First-principles data

rhombohedral Au3In2Sc2 [R-3m], same cell size and shape as Sc2Rh3In2 | r2SCAN meta-GGA | phonon-limited basal-plane resistivity at 300 K 95.84 μΩ cm | c-axis resistivity due to electron-phonon scattering at 300 K 22.84 μΩ cm | λ_e-ph 0.906 | electron mean free path λ (300 K) 3.311 nm
CoRh2In [Fm-3m] | DFT (PBEsol) | B_0 201 GPa
tetragonal AgNi2S4V [P-42m], +1.2% [110] uniaxial strain | MACE-MPA-0 (machine-learned potential) | total energy per atom referenced to zero strain 0.368 meV per atom | stress along the uniaxial loading direction (positive for tension) 0.489 GPa
tetragonal Au3Mn4Rh [I4/mmm] | r2SCAN meta-GGA (remark: not the ground state; doubtful: it relaxed to a cell whose proportions differ from the given one's by over 8%) | B_0 132 GPa
orthorhombic AlIn3NSb3 [Amm2], under +4.5% shear between [010] and [001] | r2SCAN meta-GGA | min. optical phonon freq. at Γ (imag. as negative) 37.08 cm⁻¹
monoclinic NbO8P2Sr [C2/m] | HSE06 hybrid DFT | min. optical phonon freq. at Γ (imag. as negative) 40.36 cm⁻¹
NbPdGa [Fmm2] | DFT (PBEsol) | volume 15 Å³/atom
Sc4CO [P2/m] | DFT (PBEsol) | volume 16 Å³/atom
In2AlGaP2Sb2 [Cm] | HSE06 hybrid DFT | theoretical bandgap 1.0 eV
BaAuZnGa2 [I-4m2] | HSE06 hybrid DFT | elastic stiffness c33 69.28 GPa | elastic stiffness c44 27.55 GPa | Poisson's ratio ν_H in the Hill approximation 0.312 | longitudinal sound velocity v_l (polycrystalline) 3.319 km/s | isotropic aggregate V_S 1.734 km/s | Debye characteristic temperature from elastic data 203.5 K
L10 IrNb, +0.8% isotropic strain within the (110) plane | PET-OMAD-S (machine-learned potential) (remark: without LO-TO splitting) | top zone-centre optical mode 203 cm⁻¹
rhombohedral AlB2GaN4 [R3m] | r²SCAN-L | volume 8 Å³/atom